Simulation summary

According to PBEsol, ScInN2 (I-42d) has a directionally averaged long-wavelength refractive index of 2.603 and a birefringence (ne − no) of 0.012.